First-principles data

Sr₂ZnSn₃ (Pmm2, #25) / r²SCAN / unscreened plasma energy of free electrons 3.62 eV / least unscreened plasma energy over polarisations 2.82 eV / lowest plasmon 11.40 eV / sunlight absorbed by an opaque piece 51 % / daylight through a 10 nm film 25 % / width of hyperbolic range 0.00 eV
Nd₂Hf₂O₅S₂ (I4/mmm, #139) / r²SCAN / quadrupole coupling size (S) 0.191 MHz / highest NQR line (S) 0.095 MHz